Simulation summary

tetragonal Ge$_2$IrNiPt$_2$ (P$\bar{4}$m2) by PBE => electronic DOS in a window of about ±0.2 eV centered on the Fermi energy 0.383 states/eV per atom
Pd2Cu2InSnBi2 (P3m1) by WC => electronic DOS in a window of about ±0.2 eV centered on the Fermi energy 0.362 states/eV per atom